compound, symmetry, system, method, remark, result, experiment
hcp rhenium, "P63/mmc, No. 194", "+3% biaxial strain in the (11-20) plane, other dimensions held", DFT-PBE, -, "near-Fermi-level density of states (DOS, window half-width ≈ 0.2 eV) 0.861 states/eV per atom; elastic strain energy 67.56 meV per atom; average in-plane normal stress (+ tensile, − compressive) 22.34 GPa", -
TaNbCN, "R3m, No. 160", +2.25% shear strain between [1-100] and [0001], DFT (r2SCAN), -, "near-Fermi-level density of states (DOS, window half-width ≈ 0.2 eV) 0.266 states/eV per atom; average band velocity magnitude at E_F 8.136 10⁵ m/s; elastic strain energy 3.278 meV per atom; shear stress 4.254 GPa", -
LuRu3B2, "P6/mmm, No. 191", -3% biaxial strain in the (0001) plane, DFT (r2SCAN), -, "near-Fermi-level density of states (DOS, window half-width ≈ 0.2 eV) 0.579 states/eV per atom; elastic strain energy 38.66 meV per atom; average in-plane normal stress (+ tensile, − compressive) -16.43 GPa", -
TiPt2NiSi4, "Pm, No. 6", "+2% biaxial strain in the (010) plane, other dimensions held", DFT-PBEsol, -, "near-Fermi-level density of states (DOS, window half-width ≈ 0.2 eV) 0.596 states/eV per atom; average in-plane normal stress (+ tensile, − compressive) 6.877 GPa", -
Cs2AuMnCl6, "P-3m1, No. 164", at 2 GPa, DFT-PBE, -, "near-Fermi-level density of states (DOS, window half-width ≈ 0.2 eV) 0.436 states/eV per atom; DOS spin polarization near E_F 76.06 %; max. atomic spin moment m_s 3.992 μB", -
Ru6AgNi, P-6m2, -, vdW-DF-C09, -, "near-Fermi-level density of states (DOS, window half-width ≈ 0.2 eV) 1.520 states/eV per atom", -
MgCNi3, "Pm-3m, No. 221", -, DFT-PBE, -, "near-Fermi-level density of states (DOS, window half-width ≈ 0.2 eV) 0.876 states/eV per atom; Hill shear modulus 58.62 GPa; polycrystalline Young's modulus (Hill) 158.6 GPa; stiffness matrix element C11 320.4 GPa; stiffness matrix element C12 108.9 GPa; stiffness matrix element C44 38.62 GPa", -
SnGe7, R3m, -, revTPSS, -, "near-Fermi-level density of states (DOS, window half-width ≈ 0.2 eV) 0.048 states/eV per atom", -
NbWAsP3, Cm, at 4 GPa, DFT-PBEsol, -, "near-Fermi-level density of states (DOS, window half-width ≈ 0.2 eV) 0.387 states/eV per atom", -
vanadium diselenide, "R3m, No. 160", on the lattice of NbSe2, PBE+D3(BJ), -, "near-Fermi-level density of states (DOS, window half-width ≈ 0.2 eV) 0.368 states/eV per atom; average band velocity magnitude at E_F 1.811 10⁵ m/s; DOS spin polarization near E_F -56.15 %; max. atomic spin moment m_s 0.934 μB", -
anti-NiAs-type niobium nitride, -, -3% biaxial strain in the (10-10) plane, SCAN, -, "near-Fermi-level density of states (DOS, window half-width ≈ 0.2 eV) 0.169 states/eV per atom; average band velocity magnitude at E_F 5.433 10⁵ m/s; elastic strain energy 43.68 meV per atom; average in-plane normal stress (+ tensile, − compressive) -22.89 GPa", -
MoRuSe2Te2, "P2/m, No. 10", -, LAK, -, "near-Fermi-level density of states (DOS, window half-width ≈ 0.2 eV) 0.391 states/eV per atom", -
Mg2Zn, "R32, No. 155", -, BLYP, -, "near-Fermi-level density of states (DOS, window half-width ≈ 0.2 eV) 0.324 states/eV per atom", -
2H-tantalum disulfide, -, -, r2SCAN+rVV10, -, "near-Fermi-level density of states (DOS, window half-width ≈ 0.2 eV) 0.709 states/eV per atom", -
CaCo2CO, "Fmmm, No. 69", -, RPBE, -, "near-Fermi-level density of states (DOS, window half-width ≈ 0.2 eV) 0.486 states/eV per atom", -
Ni3Fe, I4/mmm, -, DFT-PBE, -, "near-Fermi-level density of states (DOS, window half-width ≈ 0.2 eV) 1.015 states/eV per atom; average band velocity magnitude at E_F 2.375 10⁵ m/s; DOS spin polarization near E_F -68.64 %; max. atomic spin moment m_s 2.866 μB; total energy with respect to the Pm-3m structure 17.98 meV per atom", "Ni3Fe (Pm-3m): ordered moment = 3 μB (for Fe, ordered alloy, approximate value, neutron scattering)"
Nb2CoCuSn2, "P3m1, No. 156", +1.5% uniaxial strain along [1-100], DFT-PBE, -, "near-Fermi-level density of states (DOS, window half-width ≈ 0.2 eV) 0.852 states/eV per atom; elastic strain energy 1.446 meV per atom; tension-positive uniaxial stress 1.498 GPa", -
ordered Ta0.5Nb0.5As0.5P0.5, "Imm2, No. 44", +2% biaxial strain in the (001) plane, DFT-PBE, -, "near-Fermi-level density of states (DOS, window half-width ≈ 0.2 eV) 0.176 states/eV per atom; elastic strain energy 13.71 meV per atom; average in-plane normal stress (+ tensile, − compressive) 6.530 GPa", -
AuInSeTe, "R3m, No. 160", -, TPSS, -, "near-Fermi-level density of states (DOS, window half-width ≈ 0.2 eV) 0.129 states/eV per atom", -
CdSnS2, "P4mm, No. 99", -, LAK, doubtful, "near-Fermi-level density of states (DOS, window half-width ≈ 0.2 eV) 0.032 states/eV per atom", -
ordered ZrSi0.75Ge0.25, "P2/m, No. 10", -, SCAN, -, "near-Fermi-level density of states (DOS, window half-width ≈ 0.2 eV) 0.377 states/eV per atom", -
NaTi2CAs, "P4mm, No. 99", -, DFT (r2SCAN), doubtful, "near-Fermi-level density of states (DOS, window half-width ≈ 0.2 eV) 0.280 states/eV per atom", -
cubic perovskite SRO, -, -, DFT-PBE, not the ground state, "near-Fermi-level density of states (DOS, window half-width ≈ 0.2 eV) 0.408 states/eV per atom; DOS spin polarization near E_F -9.09 %", -
Ni6SbSe2, "I4mm, No. 107", on the lattice of Ni6SbTe2, DFT (r2SCAN), -, "near-Fermi-level density of states (DOS, window half-width ≈ 0.2 eV) 0.796 states/eV per atom", -
Zn3PAs, "Cmme, No. 67", -, DFT-PBE, -, "near-Fermi-level density of states (DOS, window half-width ≈ 0.2 eV) 0.190 states/eV per atom", -
Al3In, I4/mmm, -2% biaxial strain in the (001) plane, RPBE, -, "near-Fermi-level density of states (DOS, window half-width ≈ 0.2 eV) 0.446 states/eV per atom", -
HfTi3NbN5, "R3m, No. 160", -, DFT-PBE, -, "near-Fermi-level density of states (DOS, window half-width ≈ 0.2 eV) 0.411 states/eV per atom", -
Hf2BO, R-3m, on the lattice of Hf2CO, DFT-PBEsol, -, "near-Fermi-level density of states (DOS, window half-width ≈ 0.2 eV) 0.293 states/eV per atom; average band velocity magnitude at E_F 6.748 10⁵ m/s", -
CdMnSb2, "P4/nmm, No. 129", -, DFT-PBEsol, doubtful, "near-Fermi-level density of states (DOS, window half-width ≈ 0.2 eV) 0.497 states/eV per atom", -
CoNi2Si6, "Immm, No. 71", -1% uniaxial strain along [010], r2SCAN+rVV10, -, "near-Fermi-level density of states (DOS, window half-width ≈ 0.2 eV) 0.127 states/eV per atom", -
CuZn, "Pm-3m, No. 221", on the lattice of AgZn, DFT-PBE, -, "near-Fermi-level density of states (DOS, window half-width ≈ 0.2 eV) 0.287 states/eV per atom; average band velocity magnitude at E_F 13.10 10⁵ m/s", -
cobalt ditelluride, -, freestanding sheet, DFT (r2SCAN), -, "near-Fermi-level density of states (DOS, window half-width ≈ 0.2 eV) 0.509 states/eV per atom", -